Simulation summary

When an O atom (bonded to 3 In and 1 Zn; 3.55 Å from the defect) at an O vacancy (charge 0; the missing O was bonded to 3 In and 1 Zn; nearest metals In at 1.7 Å, Zn at 1.8 Å, In at 2.1 Å, In at 2.6 Å and Zn at 3.5 Å) in non-crystalline In–Ga–Zn oxide with [In]:[Ga]:[Zn] = 2:1:2 is calculated with HSE06 on r2SCAN geometries (remark: such values missed their lab check; a learned potential made the glass), the C_Q(¹⁷O) is -2.06 MHz.
We ran CCSD(T)//ωB97X-D3(BJ) on the reaction RhCl(CO)3(g) → Rh(CO)3(g) + Cl(g) (remark: not checked against measurements) and found that its bond dissociation energy at 0 K is 3.71 eV.
When interstitial O near the interface of Al2O3 on cation-terminated In0.5Ga0.5As(001) (0.7 Å into the In0.5Ga0.5As from interface 2, the lower cation-terminated (001) face of In0.5Ga0.5As against Al2O3, bonded to 1 As + 1 In at charge +2, bonded to 1 Al + 1 Ga + 1 In at charge -2) is calculated with TASK (remark: one site in one model; a metastable level in HSE06; includes a wider rearrangement of the stack; the defect moves or rebonds away from this site; not converged with the cell's size; its depth differs with its charge; the same calculation in HSE06 missed its lab check), the (0/-1) charge transition level above the VBM of In0.5Ga0.5As is 0.70 eV.
We ran r2SCAN+rVV10//rev-vdW-DF2 on atomic I adsorbed on Co/Si-terminated CoSi(100) precovered with 13.7 Si per nm² (1.17 nm² cell) (remark: the same calculation in rev-vdW-DF2 missed its lab check on clean surfaces; the slab's lower magnetic state isn't used) and found that its adsorption energy, with more negative values meaning stronger binding is -2.67 eV and its shift in adsorption energy vs. the clean surface (positive if weaker) is 0.11 eV.